K₄CdV₅O₁₅Cl (space group P4); r²SCAN; C16: 2.5 GPa
Hf₂(PO₄)₂(SeO₄) (space group Cc); r²SCAN; O 2p electron count per atom (filled states): 5.0; occupied O 2p band center relative to the valence band maximum: -2.84 eV
LiCaI₃ (space group P2₁/m); r2SCAN+rVV10; electric field gradient (EFG) Vzz at lithium nuclei: -0.036 ×10²¹ V/m²; ηQ(Li): 0.44; Li NQCC (absolute value): 0.035 MHz; frequency of the uppermost Li NQR line: 0.018 MHz; electric field gradient (EFG) Vzz at calcium nuclei: 0.40 ×10²¹ V/m²; ηQ(Ca): 0.84
Mn₄Pd₅Ag (space group Pmmm); r²SCAN; Mn 3d electron count per atom (filled states): 5.4; barycentre of the filled part of the Mn 3d band referenced to the Fermi energy: -3.41 eV; Pd 4d electron count per atom (filled states): 9.4; barycentre of the filled part of the Pd 4d band referenced to the Fermi energy: -3.13 eV; Ag 4d electron count per atom (filled states): 9.8; barycentre of the filled part of the Ag 4d band referenced to the Fermi energy: -4.45 eV
CuCoP₂O₇ (space group P1); r2SCAN+U; electric field gradient (EFG) Vzz at copper nuclei: -18.1 ×10²¹ V/m²; ηQ(Cu): 0.49; Cu NQCC (absolute value): 96.2 MHz; frequency of the uppermost Cu NQR line: 50.0 MHz; electric field gradient (EFG) Vzz at cobalt nuclei: 8.68 ×10²¹ V/m²; ηQ(Co): 0.86
Ta₄Pd₃Se₁₆ (space group C2/m); r2SCAN+rVV10; volume per atom: 22.2 Å³/atom
CaY₂VO₆ (space group P1); HSE; largest sphere-integrated V moment magnitude: 0.78 Bohr magnetons
AgP₂HS₆ (space group C2/c); r²SCAN; average Bader volume per Ag atom: 21.8 Å3; average Bader volume per P atom: 10.7 Å3; average Bader volume per H atom: 3.8 Å3; average Bader volume per S atom: 27.4 Å3
Ni₂Pt₃Ag (space group P4/mmm); r²SCAN; average Bader volume per Ni atom: 9.7 Å3; average Bader volume per Pt atom: 16.9 Å3; average Bader volume per Ag atom: 14.7 Å3
CrTaO4 (space group P21/c); r2SCAN+U; K/μ: 2.01; longitudinal speed of sound: 7.15 km/s; vt: 3.91 km/s; average speed of sound: 4.36 km/s; T_Debye: 584 K; κL,min: 1.7 W/m-K
MnGa₂Te₃S (space group P1); r2SCAN+rVV10; magnitude of the Mn spin magnetic moment with spin-orbit coupling: 4.17 Bohr magnetons
BaRhGa₂ (space group Cmcm); r²SCAN; C11: 125 GPa; C12: 30.7 GPa; C13: 71.0 GPa; C22: 75.0 GPa; C23: 37.3 GPa; C33: 93.6 GPa
Rb₂NpIr₃O₁₂ (space group R3̄m); r²SCAN; maximum ρλ over the transport axes: 186 ×10⁻¹⁶ Ω m²; spin polarization of the current: -9 %
CaInGa₃ (space group Pmn2₁); r²SCAN; ratio of absorption cross-section to particle volume for a small sphere suspended in water at wavelengths of 400 to 700 nm: 10 μm²/μm³; ratio of absorption cross-section to particle volume for a small sphere suspended in water at wavelengths of 700 to 1350 nm: 3.0 μm²/μm³
La₂Rh₄SnP₃ (space group P4̄m2); r²SCAN; minimum Rh–P interatomic distance: 2.33 Å; minimum Rh–Sn interatomic distance: 2.59 Å; minimum La–Rh interatomic distance: 3.16 Å
Yb2O3 (space group Ia-3); r²SCAN; net magnetic moment μ: 0.20 μB/atom
CaYPd₂Al₄ (space group Amm2); r²SCAN; energy width ΔE of the hyperbolic window: 0.00 eV; average interband contribution to Im(ε) in the 800–2500 nm range: 31
Ag₂In₃Sn₄ (space group C2/m); r²SCAN; bare intraband plasma frequency ħω_p: 6.40 eV; lowest bare plasma energy over all polarisations: 5.74 eV; lowest plasmon excitation energy: 12.05 eV; −ε′/ε″ (633 nm): 1.2; total solar absorptance of an opaque surface: 18 %; visible light transmittance of a 10 nm film: 16 %
SrSn(IO3)6 (space group R-3); r²SCAN; O 2p electron count per atom (filled states): 4.9; occupied O 2p band center relative to the valence band maximum: -2.05 eV
ScNbRh₂ (space group P4/mmm); r²SCAN; maximum ρλ over the transport axes: 9.50 ×10⁻¹⁶ Ω m²
YbCuSb (space group P6₃/mmc); r²SCAN; real part of the dielectric function at 633 nm: 22; imaginary part of the dielectric function at 633 nm: 19
CsRb₂AgF₅ (space group Immm); r²SCAN; volume per atom: 20.6 Å³/atom
C₇H₁₁ClN₂OS (space group C2); r2SCAN+rVV10; ⟨q_Bader⟩(C): 0.38 e; ⟨q_Bader⟩(H): 0.15 e; ⟨q_Bader⟩(O): -1.18 e; ⟨q_Bader⟩(N): -1.32 e; ⟨q_Bader⟩(S): 0.33 e; ⟨q_Bader⟩(Cl): -0.78 e
K₂Ni₂PuS₄ (space group C2/m); r²SCAN; largest sphere-integrated spin magnetisation: 4.48 Bohr magnetons
CoAu₃Zn₄ (space group P4/mmm); r²SCAN; maximum ρλ over the transport axes: 18.4 ×10⁻¹⁶ Ω m²
C₈H₁₆BrCoN₄O₅ (space group P2₁/m); HSE; computed lowest direct bandgap: 3.17 eV; computed E_gap with SO coupling: 3.12 eV
Sr5In2 (space group Ibam); r²SCAN; −ε′/ε″ (633 nm): 0.36; total solar absorptance of an opaque surface: 44 %; visible light transmittance of a 10 nm film: 33 %; energy width ΔE of the hyperbolic window: 0.00 eV; average interband contribution to Im(ε) in the 800–2500 nm range: 28
fresnoite-type (NH₄)₂V₃O₈; r2SCAN+U+rVV10; Curie temperature: 1.9 K; magnetic transition temperature (MFA): 3.7 K; ΘCW: 3.7 K; bandwidth of spin-wave excitations: 3.7 meV; spin-wave stiffness: 4.5 meV Å²; exchange stiffness parameter: 0.01 pJ/m
MgCoSn₃ (space group C2/m); r²SCAN; ΔHf: 0.08 eV/atom
LaPdCu2Ga2 (space group Cmmm); r²SCAN; ratio of absorption cross-section to particle volume for a small sphere suspended in water at wavelengths of 400 to 700 nm: 21 μm²/μm³; ratio of absorption cross-section to particle volume for a small sphere suspended in water at wavelengths of 700 to 1350 nm: 5.7 μm²/μm³
C₁₄H₁₄N₄O₂ (space group P2₁/c); r2SCAN+rVV10; formation energy relative to the convex hull: 187 meV/atom; atomization energy per atom: 5.02 eV/atom; ρ: 1.49 g/cm3
MnS₂ (manganese disulphide) (space group P2₁/c); r2SCAN shifted to the HSE06 gap; long-wavelength refractive index: 4.09; electronic dielectric constant: 16.7; real refractive index (589 nm): 5.04; long-wavelength refractive-index anisotropy: 0.313; optical birefringence at 589 nm: 1.139; direct optical absorption onset E_onset at 1 μm⁻¹: 1.70 eV; vs experiment: MnS2 (hauerite, Pa-3): refractive index 2.69 (at 671 nm); MnS2 (hauerite, pyrite type, Pa-3): electronic permittivity 6.139 (infrared spectrum)